Calculated properties

| Formula | Symmetry | Method | Result |
|---|---|---|---|
| BaZn₂GaP | I4mm | r2SCAN | partial DOS of Ba 5d states at EF per eV and Ba atom 0.19; partial DOS of Zn 3d states at EF per eV and Zn atom 0.006; partial DOS of Ga 4s states at EF per eV and Ga atom 0.020; partial DOS of Ga 4p states at EF per eV and Ga atom 0.28; partial DOS of P 3p states at EF per eV and P atom 0.10 |
| RbLiHfSe₃ | P2₁/m | r²SCAN+rVV10 | average Bader volume of Rb 28.0 Å3; average Bader volume of Li 3.4 Å3; average Bader volume of Hf 13.4 Å3; average Bader volume of Se 37.0 Å3 |
| Ba₃Pt₂ | R3̄m | r²SCAN+rVV10 | average Bader volume of Ba 39.6 Å3; average Bader volume of Pt 40.1 Å3 |
| BaAg₅Al₂ | Immm | r2SCAN | average Bader volume of Ba 27.2 Å3; average Bader volume of Ag 24.0 Å3; average Bader volume of Al 13.1 Å3 |
| AgNi₃O₂F₆ | P3̄m1 | r2SCAN | average spin moment per Ni atom including induced moments 1 Bohr magnetons |
| Mg₃Hf₂In₃ | Pmmm | r2SCAN | elastic constant C11 138 GPa; elastic constant C12 42.8 GPa; elastic constant C13 55.1 GPa; elastic constant C22 135 GPa; elastic constant C23 46.3 GPa; elastic constant C33 141 GPa |
| TlH4Cl | C2/m | r²SCAN+rVV10 | Tl 6s electron count per atom (filled states) 2.0; centre of gravity of the occupied Tl 6s states with respect to the top of the valence band -3.64 eV; Tl 6p electron count per atom (filled states) 0.7; H 1s electron count per atom (filled states) 1.0; centre of gravity of the occupied H 1s states with respect to the top of the valence band -5.58 eV; Cl 3p electron count per atom (filled states) 5.5 |
| NbTe₂ | Fmm2 | r²SCAN+rVV10 | μ_0M_s 0.12 T; spin polarization at the Fermi level -39 % |
| Ni₂IrGa | P4/mmm | r2SCAN | real part of the dielectric function at 633 nm -1.9; imaginary dielectric function ε2(633 nm) 20 |
| MgS₂O₇ | P1̄ | r²SCAN shifted to the HSE06 gap | lowest photon energy with direct absorption coefficient α_dir ≥ 1 μm⁻¹ 8.87 eV; calculated absorption threshold measured from the band-gap energy 1.00 eV; lowest photon energy with direct absorption coefficient α_dir ≥ 10 μm⁻¹ 9.34 eV; α_direct at λ = 589 nm 0.00 per μm; maximum theoretical PV efficiency for a 0.5-micrometer-thick absorber (direct absorption only) 0.0 % |
| Mg₄Ga₂Al | P1̄ | r2SCAN | mean atoms-in-molecules (AIM) charge on Mg 1.39 e; mean atoms-in-molecules (AIM) charge on Ga -1.98 e; mean atoms-in-molecules (AIM) charge on Al -1.60 e |
| Na₂Li₃AuO₄ | C2/m | r2SCAN | electron effective mass m* 1.40 m0 |
| Rb2NbCl6 | I4/mmm | r²SCAN+rVV10 | antiferromagnetic-to-paramagnetic transition temperature 7.5 K; mean-field ordering temperature 18 K; TCW -16 K; bandwidth of spin-wave excitations 9.7 meV; largest spin-wave velocity 7.1 km/s |
| C₄H₆N₆O | Cc | r²SCAN+rVV10 | electron effective mass m* 8.70 m0 |
| W₂BeB | Amm2 | r2SCAN | W 5d electron count per atom (filled states) 4.9; occupied W 5d band centre relative to EF -3.79 eV; B 2p electron count per atom (filled states) 2.6; occupied B 2p band centre relative to EF -5.04 eV |
| ZrTiCo₂ | Cmcm | r2SCAN | μ_0M_s 0.37 T; spin polarization at the Fermi level 57 % |